Calculated properties

Calculations on the gas-phase dissociative ionization e⁻ + AlCl(NMe3) → AlCl + NMe3⁺ + 2 e⁻ with CCSD(T)//ωB97X-D3(BJ) (remark: not checked against measurements) yield a minimum energy thermochemically required for the reaction at 0 K of 8.47 eV.